[HSE06 hybrid DFT] 3C-SiC (F-43m), Al on Si's site next to B on C's site, 3C polytype, charge -1, spin 1/2, about C3v symmetry, nucleus: B with 3 Si at 1.91 Å and 1 Al at 2.13 Å, part of the defect and with the most spin (remark: in a test radical the isotropic part was over 25% off the all-electron value): boron-11 hyperfine tensor eigenvalue closest to zero = -11.3 MHz, intermediate-magnitude principal value of A(¹¹B) = -11.3 MHz, largest-magnitude principal value of the ¹¹B hyperfine tensor = 82.8 MHz, core-polarization contribution to the ¹¹B isotropic hyperfine coupling constant = -40.9 MHz
[HSE06 hybrid DFT] h-BN (P63/mmc), C on N's site next to a vacancy of B, at the measured lattice, charge -1, spin 1/2, about C1 symmetry, nucleus: B with 3 N at 1.42 to 1.47 Å, 2.4 Å from the atom with the most spin (remark: a lower, rearranged state exists; in a test radical the isotropic part was over 25% off the all-electron value): boron-11 hyperfine tensor eigenvalue closest to zero = -0.05 MHz, intermediate-magnitude principal value of A(¹¹B) = -2.49 MHz, largest-magnitude principal value of the ¹¹B hyperfine tensor = 3.78 MHz, core-polarization contribution to the ¹¹B isotropic hyperfine coupling constant = -3.23 MHz